formula & space group & functional & result \\
\hline
InGaAlSb3 & Cc & PBEsol & lowest optical phonon at the zone centre (negative if imaginary) 37.38 cm⁻¹ \\
trigonal HfZr$_{4}$S$_{3}$Se$_{7}$ & P3m1, trigonal & LDA & computed band gap 0.2 eV \\